First-principles data

* SrZnSb2 in P4/nmm, (102) surface: PET-MAD (on structures that it relaxed, not DFT) barrier to splitting gaseous NH3 by a learned potential, which relaxed the structures 0.29 eV, barrier to splitting adsorbed NH3 by a learned potential, which relaxed the structures 1.12 eV
* LaZrAs(001) surface in I4/mmm: PET-MAD, on structures that it relaxed and DFT didn't (remark: on (001), nearest to La) barrier to splitting gaseous NH3 by a learned potential, which relaxed the structures 0.25 eV, barrier to splitting adsorbed NH3 by a learned potential, which relaxed the structures 0.90 eV, transition-state energy for splitting NH3 by a learned potential, which relaxed the structures 0.25 eV, energy of NH3's fragments side by side by a learned potential, which relaxed the structures -1.67 eV